DFT results

Task: estimate the DFT-r2SCAN result for an O atom (bonded to 1 In and 2 Ga; 2.82 Å from the defect) at an O vacancy holding one H (charge -1; as H on metal; the missing O was bonded to 1 In, 2 Ga and 1 Zn; nearest metals Ga at 1.9 Å, Ga at 2.2 Å, In at 2.3 Å, Ga at 2.9 Å and Zn at 3.0 Å) in low-density amorphous InGaZnO4 (4.75 g/cm³) (remark: not checked against measurements; a learned potential made the glass; metals trap two of the electrons, and in HSE06 such forms are almost never as stable as charge +1; without the cell's charged background, about 0.2 eV higher per unit of positive charge; with the core hole its sign may differ).
Answer: initial-state contribution to the O 1s binding energy shift from the average over O atoms in the defect-free film -0.28 eV and O 1s binding energy shift without final-state effects, relative to the same atom in the absence of the defect -0.23 eV